Within r²SCAN+D3(BJ), a 2D sheet of triclinic LiCN$_{4}$H$_{2}$O [No. 2] (2 layers) (remark: doubtful) is found to have a hole mass (harmonic mean over directions) of 7.847 m_e.
triclinic Sn$_{3}$SiAs$_{4}$S$_{4}$ [No. 1] was studied in DFT-LDA, where its hole mass (harmonic mean over directions) equals 1.209 m_e.
rhombohedral BiCd$_{2}$SbO$_{6}$ [No. 146] was studied in DFT-LDA, where its hole mass (harmonic mean over directions) equals 2.093 m_e, its shear modulus (Hill average) equals 39.25 GPa, its Young's modulus (Hill average) equals 106.5 GPa, its elastic constant C11 equals 227.9 GPa, its elastic constant C12 equals 137.8 GPa and its elastic constant C13 equals 82.71 GPa.
Within r2SCAN meta-GGA, Be2ZnCdSTe3 [C2] is found to have a hole mass (harmonic mean over directions) of 0.330 m_e and an energy of mixing from Be2Cd2STe3 and Be2Zn2STe3 in the Pmm2 structure of 5.976 meV/atom.
Within DFT-LDA, tetragonal CuKH$_{2}$ [No. 122] is found to have a hole mass (harmonic mean over directions) of 0.599 m_e, a shear modulus (Hill average) of 20.34 GPa, a Young's modulus (Hill average) of 53.44 GPa, an elastic constant C11 of 91.30 GPa, an elastic constant C12 of 22.80 GPa and an elastic constant C13 of 35.11 GPa.
orthorhombic MgGePAs [No. 24] was studied in DFT (PBEsol), where its hole mass (harmonic mean over directions) equals 0.209 m_e, its shear modulus (Hill average) equals 27.52 GPa, its Young's modulus (Hill average) equals 72.01 GPa, its highest zone-centre vibration of the computed cell equals 362.6 cm⁻¹, its Poisson's ratio (Hill average) equals 0.308 and its longitudinal speed of sound in a polycrystal equals 5.232 km/s.
Within DFT (PBEsol), monoclinic Ag$_{4}$C$_{4}$N$_{4}$TeS$_{3}$ [No. 6] is found to have a hole mass (harmonic mean over directions) of 0.579 m_e and an energy of mixing from AgCNS and AgCNTe in the Pnnm structure of 10.04 meV/atom.
Within DFT (PBEsol), orthorhombic ZnCd$_{4}$S$_{4}$Te [No. 44] (remark: doubtful) is found to have a hole mass (harmonic mean over directions) of 0.515 m_e.